At the PBEsol level, AgRu2Co (No. 123) (remark: doubtful) shows a magnetization M of 0.19 μB per atom.
According to PBEsol, Ta2Co2Al (P4/mbm) (+1.5% biaxial strain in the (001) plane) has a mean in-plane normal stress in the tension-positive convention of 3.652 GPa.
According to MS-PBEl, Ni7Nb (No. 225) has a magnetization M of 0.29 μB per atom.
At the HSE06 level, Ga2CuLiTe4 (No. 121) shows a calculated energy band gap of 1.01 eV.